BaCu$_{2}$Sb$_{2}$ [P4/nmm], (100) face, slab thickness = 4.6 Å
functional: PET-MAD-S 1.6 (machine-learned potential)
γ$_{surf}$: 0.63 J/m²

Ir$_{5}$Pt [Cmmm]
functional: r2SCAN
N(E) within ~0.2 eV of E$_{F}$: 0.965 states/eV per atom

Sc$_{4}$Au$_{3}$In [R$\bar{3}$m]
functional: r²SCAN+SOC
N(E) within ~0.2 eV of E$_{F}$: 0.656 states/eV per atom

W$_{4}$PtCuAl$_{10}$ [Fmmm], germanium atom occupying an aluminum lattice site (GeAl) (next to 6 Al, 1 Cu, 1 Pt and 4 W), site fraction 1/20
functional: BEEF-vdW
N(E) within ~0.4 eV of E$_{F}$: 0.318 states/eV per atom

ZrNbFe3Co [R3m]
functional: PBEsol
remark: not the ground state
D$_{calc}$: 8.840 g/cc
mean NN distance: 2.508 angstrom
unit-cell edge length a: 4.733 angstrom
lattice parameter c: 11.93 angstrom
average distance from Co to its 6 nearest neighbors: 2.412 angstrom
average distance from Fe to its 6 nearest neighbors: 2.382 angstrom

MoPd$_{2}$ [Cmcm], (100) face, slab thickness = 12.3 Å
functional: vdW-DF3-opt1
calculated bandgap: 0.00 eV

MoWVSe6 [Cm]
functional: r²SCAN+D3(BJ)
magnetic moment per atom: 0.11 μ_B/atom

CsTlK2S2 [Pmn21]
functional: r2SCAN
photon energy at which the absorption coefficient reaches 10 μm⁻¹: 2.689 eV
reflectivity at 589 nm: 18.34 %
refractive index n (λ = 589 nm): 2.498
k at 589 nm: 0.000
refractive index n (λ = 193 nm): 1.448
k at 193 nm: 0.881

In$_{4}$P$_{3}$Sb [R3m], neutral antimony vacancy (VSb), 32-atom host supercell
functional: HSE06
calculated E$_{LUMO}$ − E$_{HOMO}$: 0.000 eV

Cs$_{2}$TaOCl$_{5}$ [I4mm], neutral cesium self-interstitial (Cs$_\text{i}$), 36-atom host supercell
functional: HSE06
calculated widest band gap in the vicinity of the Fermi level: 3.769 eV
calculated E$_{LUMO}$ − E$_{HOMO}$: 0.000 eV
largest single-site spin moment (m$_{max}$): 0.179 Bohr magnetons

MgCd$_{3}$Hg$_{2}$S$_{6}$ [Cm], aluminum atom occupying a mercury lattice site (AlHg) (site 1 of 2), site fraction 1/6
functional: MACE-MPA-0 (machine-learned potential)
substitution energy E$_{sub}$: -2.01 eV

calcium molybdenum oxide [I4$_{1}$/amd], (110) face, slab thickness = 5.2 Å
functional: r²SCAN+rVV10
γ$_{surf}$: 0.69 J/m²